Calculations on a GaSe-type Ga2SeTe homobilayer with Se-terminated inner faces, Te-terminated outer faces and Ga pairs mid-layer, sliding from the AbbA BccB to the AbbA CaaC stacking (sites labeled bottom to top, uppercase for anions and lowercase for cations) with r²SCAN+rVV10 (remark: not checked against measurements) yield an interlayer slip barrier per unit interface area of 1.341 meV/Å², a 2D elastic stiffness c11 (single layer) of 72.2 N/m and a 2D elastic stiffness c12 (single layer) of 17.4 N/m.